crystal & space group & functional & spectral width of the indefinite-permittivity range [eV] & mean ε2 over 800–2500 nm (interband only, no Drude term) \\
\hline
tetragonal Ag2 Mg9 Sr1 & No. 141 & r2SCAN meta-GGA & 0.00 & 56 \\